Calculated properties

- La5 Ru2 (space group P-1), iridium replacing ruthenium (Ir_Ru), 1 in 8: r2SCAN electronic density of states near the Fermi level (within about 0.4 eV) 0.922 states/eV per atom
- L12 TiAl3, sodium replacing titanium (Na_Ti), 1 in 8: rev-vdW-DF2 (remark: doubtful: it includes the strain energy of another functional's geometry) substitution energy 1.8 eV
- Al4 Au2 Ca2 Pd1 Pt1 (space group Amm2): r2SCAN volume 20 A^3/atom
- (110)-oriented Ga1 Pd4 Y5 surface (space group P4/mmm), 7.4 Å film: r2SCAN average nearest-neighbor distance ⟨d_NN⟩ 2.935 Å, height difference between the highest and lowest nuclei in the film 5.135 Å, shortest interatomic distance 2.800 Å
- F6 Ga1 In1 Mn1 (space group P312), neutral lithium at an interstitial site (Li_i), 27-atom cell: PBEsol net spin magnetisation per cell 14 μB, maximum spin magnetic moment on a single atom 4.290 μB
- Al1 Mg2 Rh2 (space group P4/mbm): SevenNet-l3i5 (machine-learned potential) volume 17 A^3/atom
- (100)-oriented Ag2 In2 Sn1 surface (space group P4/mbm), 16.4 Å film: HSE06 (remark: doubtful) electronic density of states near the Fermi level (within about 0.2 eV) 0.288 states/eV per atom
- (11-20)-oriented ordered Nb2CSi0.5Ge0.5 surface (space group P-6m2), 6.4 Å film: HSE06 (remark: doubtful) electronic density of states near the Fermi level (within about 0.2 eV) 0.402 states/eV per atom
- Al1 Ni2 Ta1, (110) thin film, about 13 Å thick, with Co for the outermost Ni: PBEsol calculated electronic band gap 0.0 eV
- (100)-oriented Cd1 Ge2 O5 surface (space group P-1), 9.7 Å film: HSE06 surface energy 1.0 J/m^2
- (010)-oriented Co1 P1 Sc1 surface (space group Pnma), 7.4 Å film: HISS (remark: doubtful: it includes the strain energy of another functional's geometry) surface energy 2.0 J/m^2
- (110)-oriented K2 P1 Rb1 surface (space group Fm-3m), 16.8 Å film: r2SCAN+SOC E_vac − E_CBM 1.8 eV
- Cr1 Ir6 Pd1 (space group P4/mmm): r2SCAN volume 14 A^3/atom
- Cd1 Mg1 Se3 Zn1 (space group Imm2), neutral hydrogen at an interstitial site (H_i), 30-atom cell: r2SCAN net spin magnetisation per cell 1 μB, maximum spin magnetic moment on a single atom 0.260 μB
- (111)-oriented Br6 Po1 Rb2 surface (space group Fm-3m), 12.5 Å film: r2SCAN calculated electronic band gap 2.9 eV
- (101)-oriented B2 Ba1 Rh2 surface (space group I4/mmm), 3.7 Å film: rMS-RPBEl work function Φ 3.9 eV
- (110)-oriented Cr1 Zn1 Zr2 surface (space group P4/mmm), 4.6 Å film: r2SCAN work function Φ 4.2 eV
- Co1 Rh4 (space group C2/m): SevenNet-l3i5 (machine-learned potential) ΔH_f 0.0 eV atom⁻¹
- Ag1 Mo6 Se8 (space group R-3), neutral selenium vacancy defect (Vac_Se) (next to 4 Mo), 30-atom cell: PBEsol electronic density of states near the Fermi level (within about 0.4 eV) 0.593 states/eV per atom
- (110)-oriented In4 La1 Pd1 surface (space group Cmcm), 4.4 Å film: HSE06 calculated electronic band gap 0.0 eV
- Lu1 Si1 (space group P2_1/m): r2SCAN bulk modulus 102 GPa
- Pb4 S6 Se1 Sn3 (space group Cm), gold replacing lead (Au_Pb) (site 1 of 4), 1 in 12: r2SCAN (remark: doubtful) substitution energy 1.7 eV
- ordered Zr0.5Ti0.5SiSe (space group P4mm): HSE06 calculated E_gap (HOMO-LUMO) 0.067 eV
- (001)-oriented Ag1 Al1 surface (space group Fd-3m), 4.0 Å film: PBEsol (remark: doubtful: the k-mesh, or the interpolation on it, may be too coarse) electronic density of states near the Fermi level (within about 0.2 eV) 0.436 states/eV per atom